uncovered amorphous Al2O3 surface, reaction AlCl3(PMe3)* + 3 H* (on O) → Al vacancy holding 3 H + AlCl3(PMe3)(g) at a top Al atom (originally bonded to 3 O), 1.11 nm² supercell
functional: rev-vdW-DF2//r2SCAN+rVV10
remark: not checked against measurements; a state may be metastable; one patch of a glass that a learned potential made
desorption energy of the etch product: 2.13 eV

(111) surface of CdF2, reaction CdCl* + F* → Cd vacancy + CdFCl(g) at a top Cd atom (originally bonded to 7 F), 1.50 nm² supercell
functional: r2SCAN+rVV10
remark: not checked against measurements
desorption energy of the etch product: 4.71 eV

(10-14) surface of MgCl2, reaction Mg(NMe3)* + 2 Cl* → Mg vacancy + MgCl2(NMe3)(g) at a top Mg atom (originally bonded to 5 Cl), 1.56 nm² supercell
functional: r2SCAN+rVV10
remark: not checked against measurements
desorption energy of the etch product: 3.10 eV

GaF3(01-12) slab at its fivefold-coordinated site, reaction Ga(TMEDA)* + 3 F* → Ga vacancy + GaF3(TMEDA)(g) (TMEDA = tetramethylethylenediamine) at a top Ga atom (originally bonded to 5 F), 2.01 nm² supercell
functional: rev-vdW-DF2//r2SCAN+rVV10
remark: not checked against measurements
desorption energy of the etch product: 4.47 eV

bare β-Ga2O3(010), reaction Ga(acnac)3* + 3 H* (on O) → Ga vacancy holding 3 H + Ga(acnac)3(g) (acnac = 4-iminopent-2-en-2-olate) at a top Ga atom (originally bonded to 3 O), 1.37 nm² cell
functional: RPBE//r2SCAN+rVV10
remark: not checked against measurements; a state may be metastable; crowded by its periodic images; the surface is metastable, as it has a lower form
desorption energy of the etch product: -0.28 eV

β-phase ZrF4(100) with a single added ZrF4 unit, reaction Zr(py)* + 4 F* → ZrF4(py)(g) (py = pyridine) at the added Zr atom (originally bonded to 6 F), 1.54 nm² supercell
functional: HSE06-D3(BJ)//r2SCAN+rVV10
remark: not checked against measurements
desorption energy of the etch product: 2.35 eV

Cu(111) with an adatom, reaction Cu(hfac)2* → Cu(hfac)2(g) at the added Cu atom (originally bonded to 3 Cu), 1.37 nm² cell
functional: RPBE//r2SCAN+rVV10
remark: not checked against measurements; a state may be metastable; crowded by its periodic images
desorption energy of the etch product: -0.87 eV

(100) crystal plane of beta-phase ZrF4, as a surface, reaction Zr* + 4 F* → Zr vacancy + ZrF4(g) at a top Zr atom (originally bonded to 6 F), 1.54 nm² supercell
functional: rev-vdW-DF2//r2SCAN+rVV10
remark: not checked against measurements
desorption energy of the etch product: 2.56 eV

(10-14) surface of CoCl2, reaction Co(NMe3)2* + 2 Cl* → Co vacancy + CoCl2(NMe3)2(g) at a top Co atom (originally bonded to 5 Cl), 1.49 nm² supercell
functional: ωB97M-V//r2SCAN+rVV10
remark: not checked against measurements
desorption energy of the etch product: 1.94 eV

glassy AlF3, reaction Al(Me2amd)3* → Al vacancy + Al(Me2amd)3(g) (Me2amd = N,N'-dimethylacetamidinate) at a top Al atom (originally bonded to 5 F), 1.39 nm² supercell
functional: ωB97M-V//r2SCAN+rVV10
remark: not checked against measurements; a state may be metastable; one site of one small amorphous model
desorption energy of the etch product: 3.97 eV

surface-fluorinated wurtzite ZnO(10-10), θ(F) = 11.9 nm⁻², reaction ZnBr2* → Zn vacancy + ZnBr2(g) at a top Zn atom (originally bonded to 4 F and 1 O), 1.34 nm² supercell
functional: rev-vdW-DF2//r2SCAN+rVV10
remark: not checked against measurements; a state may be metastable; the surface is metastable, as it has a lower form
desorption energy of the etch product: 1.92 eV

ScF3(100) slab at its fivefold-coordinated site, reaction Sc(OCH3)2* + F* → Sc vacancy + ScF(OCH3)2(g) at a top Sc atom (originally bonded to 5 F), 1.62 nm² supercell
functional: rev-vdW-DF2//r2SCAN+rVV10
remark: not checked against measurements; the vacancy's form may be peculiar to r2SCAN+rVV10
desorption energy of the etch product: 5.14 eV

amorphous HfO2 with 6.7 F/nm², reaction Hf(Me2amd)* + 3 F* → Hf vacancy + HfF3(Me2amd)(g) (Me2amd = N,N'-dimethylacetamidinate) at a top Hf atom (originally bonded to 5 F and 1 O), 1.19 nm² supercell
functional: RPBE//r2SCAN+rVV10
remark: not checked against measurements; one patch of a glass that a learned potential made; the surface is metastable, as it has a lower form
desorption energy of the etch product: 1.15 eV

(10-14) surface of NiCl2, reaction Ni* + 2 Cl* → Ni vacancy + NiCl2(g) at a top Ni atom (originally bonded to 5 Cl), 1.44 nm² supercell
functional: RPBE//r2SCAN+rVV10
remark: not checked against measurements
desorption energy of the etch product: 1.39 eV

(001) surface of SnF4, reaction Sn(NMe2)2* + 2 F* → Sn vacancy + SnF2(NMe2)2(g) at a top Sn atom (originally bonded to 6 F), 1.65 nm² supercell
functional: rev-vdW-DF2//r2SCAN+rVV10
remark: not checked against measurements; a state may be metastable
desorption energy of the etch product: 3.75 eV

glassy AlOF, reaction Al(CO)2* + 3 F* → Al vacancy + AlF3(CO)2(g) at a top Al atom (originally bonded to 4 F and 2 O), for a reconstructed variant of the surface, lateral cell area 1.39 nm²
functional: rev-vdW-DF2//r2SCAN+rVV10
remark: not checked against measurements; a state may be metastable; one site of one small amorphous model
desorption energy of the etch product: 2.62 eV

surface-fluorinated bixbyite Y2O3(111) (F coverage: 3.1 atoms/nm²), reaction Y(hfac)* + 2 F* → Y vacancy + YF2(hfac)(g) at a top Y atom (originally bonded to 3 O and 3 F), 1.94 nm² supercell
functional: r2SCAN+rVV10
remark: not checked against measurements; a state may be metastable
desorption energy of the etch product: 7.83 eV

(10-10) surface of LaCl3, reaction LaI* + 2 Cl* → La vacancy + LaCl2I(g) at a top La atom (originally bonded to 8 Cl), 1.96 nm² supercell
functional: ωB97M-V//r2SCAN+rVV10
remark: not checked against measurements
desorption energy of the etch product: 5.52 eV

HfF4(100) with one added HfF4 unit, reaction HfI* + 3 F* → HfF3I(g) at the added Hf atom (originally bonded to 6 F), 1.52 nm² cell
functional: r2SCAN+rVV10
remark: not checked against measurements
desorption energy of the etch product: 2.03 eV

F-terminated m-ZrO2(-111) (18.0 F nm⁻²), reaction Zr(NMe2)4* → Zr vacancy + Zr(NMe2)4(g) at a top Zr atom (originally bonded to already come out onto the surface, 6.4 Å from its site, and has 6 F), for a reconstructed variant of the surface, lateral cell area 1.33 nm²
functional: HSE06-D3(BJ)//r2SCAN+rVV10
remark: not checked against measurements; a state may be metastable; includes a rearrangement of the surface; the surface has many rebuilt forms, and lower ones may exist; the surface is metastable, as it has a lower form
desorption energy of the etch product: 3.39 eV

(100)-oriented MgO with a clean surface, reaction Mg(tfac)2* + 2 H* (on O) → Mg vacancy holding 2 H + Mg(tfac)2(g) (tfac = trifluoroacetylacetonate) at a top Mg atom (originally bonded to 5 O), 1.41 nm² supercell
functional: r2SCAN+rVV10
remark: not checked against measurements; a state may be metastable; crowded by its periodic images
desorption energy of the etch product: 2.92 eV

(0001) surface of LaF3, reaction LaBr2* + F* → La vacancy + LaFBr2(g) at a top La atom (originally bonded to 9 F), 1.33 nm² supercell
functional: HSE06-D3(BJ)//r2SCAN+rVV10
remark: not checked against measurements
desorption energy of the etch product: 6.48 eV

surface-fluorinated bixbyite In2O3(111) (F coverage: 3.4 atoms/nm²), reaction In(Me2amd)3* → In vacancy + In(Me2amd)3(g) (Me2amd = N,N'-dimethylacetamidinate) at a top In atom (originally bonded to 3 O and 3 F), 1.78 nm² supercell
functional: ωB97M-V//r2SCAN+rVV10
remark: not checked against measurements; a state may be metastable
desorption energy of the etch product: 3.83 eV

(01-12)-oriented Cr2O3 with a clean surface, reaction Cr(hfac)3* + 3 H* (on O) → Cr vacancy holding 3 H + Cr(hfac)3(g) at a top Cr atom (originally bonded to 5 O), 1.32 nm² supercell
functional: HSE06-D3(BJ)//r2SCAN+rVV10
remark: not checked against measurements; a state may be metastable; crowded by its periodic images
desorption energy of the etch product: 4.17 eV